{"formula": "TiTlPSe₅", "sg": "C2/m", "xc": "GGA-PBE", "formation energy [eV/atom]": -0.6}
{"formula": "SnGeO4", "sg": "Immm", "xc": "GGA-PBE", "lattice constant a [Å]": 6.607, "lattice constant b [Å]": 6.616, "lattice constant c [Å]": 12.28, "density [g/cm³]": 6.321, "mean distance to the nearest neighbour [Å]": 1.950, "mean distance from Ge to its 6 nearest neighbours [Å]": 1.951}
{"formula": "magnesium silicide", "case": "(110)-cut slab, about 11 Å thick, with Be for the outermost Mg", "xc": "GGA-PBE", "mean distance to the nearest neighbour [Å]": 2.522, "height between the outermost atoms [Å]": 8.638, "distance from a replaced site to the nearest atom of the rest of the film [Å]": 2.400}
{"formula": "Ga2AlSbAs2", "sg": "I-4m2", "case": "(100) surface, 6.2 Å film", "xc": "optB88-vdW", "electron affinity [eV]": 4.8}